According to harmonic transition-state theory on RPBE//rev-vdW-DF2, the reaction MoCpCl* → MoCl* + (Cp)* on Mo(110) has a log10 of the forward rate coefficient in s⁻¹ at 200 °C of 8.7, a log10 of the forward rate coefficient in s⁻¹ at 300 °C of 9.4, a log10 of the forward rate coefficient in s⁻¹ at 400 °C of 10.0 and a log10 of the reverse reaction rate per site in s⁻¹ at unit coverages and 300 °C of 11.4.
According to rev-vdW-DF2, RuO(tmm) adsorbed on Ru(10-15) (tmm: trimethylenemethane) (remark: this method missed its lab check) has an E_form using solid Ru and CH₄, H₂O and H₂ gases as references of 1.63 eV.
According to CCSD(T)//PBE0-D3(BJ), the gas-phase reaction SbH2(SMe) → SbH + MeSH (remark: not checked against measurements) has a reaction enthalpy at 298 K of 126.9 kJ/mol.
According to LAK on r2SCAN geometries, an O atom (bonded to 3 In and 1 Zn at 2.08 to 2.18 Å) in reduced-density amorphous InGaZnO₄ (ρ = 5.53 g cm⁻³) (defect-free, quenched sample 5) (remark: such values missed their lab check; a learned potential made the glass) has a ¹⁷O quadrupolar coupling constant C_Q of 1.27 MHz.